According to SCAN, trigonal In5BN3P3 in P3m1 (remark: doubtful: it includes the strain energy of another functional's geometry) has a heat of formation of -0.02 eV per atom.

According to r2SCAN+SOC, cubic MgHfRhGa in F-43m has a D(E) averaged from about 0.4 eV below to about 0.4 eV above EF of 0.422 states/eV per atom.